Q: What does r2SCAN+rVV10 + transition-state theory with a kT/h prefactor give for a pristine Hf-O bond near the interface of a monoclinic HfO$_{2}$(001) layer on amorphous SiO$_{2}$ (0.3 Å into the monoclinic HfO2 from interface 1, total charge 0, reaction: Hf-O + H2S → Hf-SH + H-O) (remark: one path at one site in one model; not checked against measurements)?
A: The order of magnitude, log10(k/s⁻¹), of the forward rate with zero-point vibrational energy correction at 125 °C is 5.6, the order of magnitude, log10(k/s⁻¹), of the forward rate with zero-point vibrational energy correction at 400 °C is 8.8, the log10(k$_{rev}$/s⁻¹) with zero-point energy correction at 125 °C is 9.2 and the log10(k$_{rev}$/s⁻¹) with zero-point energy correction at 400 °C is 10.9.

Q: What does HSE06 + transition-state theory with a kT/h prefactor give for a Si dangling bond (backed by two Si and one Ge, a model of the Pb1 centre) near the interface of SiO$_{2}$ on fully strained Si$_{0.75}$Ge$_{0.25}$(001) (a$_{∥}$ = a_Si) (1.0 Å into the Si0.75Ge0.25 from interface 1, total charge 0, reaction: Si-Cl + H2O → Si-OH + HCl) (remark: one path at one site in one model; not checked against measurements)?
A: The order of magnitude, log10(k/s⁻¹), of the forward rate with zero-point vibrational energy correction at 125 °C is -2.8, the order of magnitude, log10(k/s⁻¹), of the forward rate with zero-point vibrational energy correction at 400 °C is 3.8, the log10(k$_{rev}$/s⁻¹) with zero-point energy correction at 125 °C is 3.1 and the log10(k$_{rev}$/s⁻¹) with zero-point energy correction at 400 °C is 7.3.